First-principles data

According to WC, trigonal Mg2Cd4S3Se3 in P3m1, No. 156 (pressure: 4 GPa) has a harmonic mean of the directional hole effective masses of 0.373 m_e.
According to r2SCAN+rVV10, orthorhombic WMo3S6Te2 in Imm2, No. 44 (biaxially strained by +1.5% in the (010) plane) has a harmonic mean of the directional hole effective masses of 0.872 m_e.
At the DFT-r2SCAN level, Y2ZrSiO7 in Cm (remark: doubtful) shows a harmonic mean of the directional hole effective masses of 5.313 m_e.
At the DFT-r2SCAN level, monoclinic GeSi3O8 in C2/m, No. 12 (pressure: 6 GPa) shows a harmonic mean of the directional hole effective masses of 1.237 m_e.
At the r2SCAN+rVV10 level, rhombohedral aluminium trichloride (AlCl3) in R-3, No. 148 (lattice fixed to that of FeCl3) shows a harmonic mean of the directional hole effective masses of 1.291 m_e.
According to PW91, a 2D slab of indium(II) selenide (InSe) (+1.5% equibiaxial in-plane strain) has a harmonic mean of the directional hole effective masses of 3.784 m_e.
At the DFT-PBEsol level, trigonal AlSc2Ga3N6 in P3m1, No. 156 (uniaxial strain ε = +2% along [0001]) shows a harmonic mean of the directional hole effective masses of 0.715 m_e, a strain energy Es of 5.349 meV/atom and an applied uniaxial stress (σ > 0 for tension) of 8.903 GPa.
At the DFT (LDA) level, rhombohedral MgZnSe2 in R-3m, No. 166 (remark: doubtful: the gap is so narrow that the bands may be inverted) shows a harmonic mean of the directional hole effective masses of 0.547 m_e.
At the DFT (LDA) level, monoclinic WMoO6 in Pm, No. 6 (biaxially strained by -2% in the (001) plane) (remark: doubtful) shows a harmonic mean of the directional hole effective masses of 1.597 m_e.
According to revPBE+SOC, KMgYN2 in P-4m2 (at 3 GPa) (remark: doubtful) has a harmonic mean of the directional hole effective masses of 2.782 m_e.
At the revPBE level, monoclinic Sc3GaN4 in C2/m, No. 12 shows a harmonic mean of the directional hole effective masses of 0.474 m_e.
According to DFT-PBE, monoclinic ScGaAl2O6 in Cm, No. 8 (remark: doubtful) has a harmonic mean of the directional hole effective masses of 3.625 m_e.
At the SCAN level, orthorhombic MgZnHgTe3 in Imm2, No. 44 (+2% biaxial (001) strain at constant perpendicular cell length) shows a harmonic mean of the directional hole effective masses of 0.186 m_e.
According to WC, trigonal Rb4PtPdC4 in P-3m1, No. 164 (remark: doubtful) has a harmonic mean of the directional hole effective masses of 0.550 m_e.
According to DFT (LDA), gamma-Zn3P2O8 in P21/c (+2% uniaxial strain along [010], other dimensions held) has a harmonic mean of the directional hole effective masses of 2.232 m_e.
When unstrained C (diamond, Fd-3m) is measured, the hole mass is 0.75 m_e (300 K, density-of-states). At the DFT-r2SCAN level, C in Fd-3m (-3% biaxial strain in the (001) plane) shows a harmonic mean of the directional hole effective masses of 0.303 m_e.
At the DFT-PBEsol level, orthorhombic GeSi2O6 in C222, No. 21 (biaxially strained by -1% in the (100) plane) (remark: doubtful) shows a harmonic mean of the directional hole effective masses of 2.735 m_e.
At the DFT-PBE level, high quartz (silicon(IV) oxide) (remark: doubtful) shows a harmonic mean of the directional hole effective masses of 3.024 m_e.
According to r2SCAN+D3(BJ)-ATM, WMoTe4 in P-6m2 (remark: doubtful) has a harmonic mean of the directional hole effective masses of 0.532 m_e.
According to RPBE, monoclinic Ga3AlN4 in Pm, No. 6 (biaxially strained by -1% in the (001) plane) has a harmonic mean of the directional hole effective masses of 0.564 m_e.
At the mBJ level, orthorhombic HfZr2TiO8 in C222, No. 21 (-3% biaxial (001) strain at constant perpendicular cell length) (remark: doubtful) shows a harmonic mean of the directional hole effective masses of 2.886 m_e.
At the DFT-PBE level, a 2D slab of Sc2Se2Te (+1.5% equibiaxial in-plane strain) shows a harmonic mean of the directional hole effective masses of 0.290 m_e, a strain energy Es of 3.455 meV/atom and an average in-plane stress (tensile positive) of 1.390 N/m.
At the DFT-PBE level, rhombohedral Li2TaNbO6 in R-3, No. 148 (+1.5% axial strain along [1-100] at fixed cross-section) (remark: doubtful) shows a harmonic mean of the directional hole effective masses of 1.891 m_e.
According to DFT-r2SCAN, cubic trihafnium tetranitride (Hf3N4) in I-43d, No. 220 has a harmonic mean of the directional hole effective masses of 1.276 m_e.
According to DFT-r2SCAN, trigonal Cd2HgZnS4 in P3m1, No. 156 (biaxially strained by -1.6% in the (0001) plane) has a harmonic mean of the directional hole effective masses of 0.356 m_e, a strain energy Es of 4.011 meV/atom and an average of the two in-plane principal stresses (tension taken as positive) of -1.565 GPa.
At the DFT-PBEsol level, cubic barium metatitanate (BaTiO3) in Pm-3m, No. 221 (lattice fixed to that of PbTiO3) (remark: doubtful) shows a harmonic mean of the directional hole effective masses of 1.114 m_e.
According to DFT-PBE, orthorhombic In4AlP5 in Imm2, No. 44 (pressure: 2 GPa) has a harmonic mean of the directional hole effective masses of 0.191 m_e.
At the r2SCAN+rVV10 level, cubic KLaHfTiO6 in F-43m, No. 216 (remark: doubtful) shows a harmonic mean of the directional hole effective masses of 1.305 m_e.
At the WC level, orthorhombic Ba3ZrTi2O9 in Amm2, No. 38 (biaxially strained by +3% in the (100) plane) shows a harmonic mean of the directional hole effective masses of 1.443 m_e.
In the lab, ZnO (wurtzite, P63mc) shows a hole mass of 0.59 m_e (single value). At the PBE+D4 level, hexagonal zinc monoxide (ZnO) in P63mc, No. 186 shows a harmonic mean of the directional hole effective masses of 0.371 m_e.
At the LAK level, monoclinic MgHfSi2O7 in C2, No. 5 (uniaxial strain ε = +3% along [010]) (remark: doubtful) shows a harmonic mean of the directional hole effective masses of 2.805 m_e.
At the DFT-PBE level, CaMg2PBi in P3m1 (+1.2% biaxial strain in the (11-20) plane) shows a harmonic mean of the directional hole effective masses of 0.207 m_e.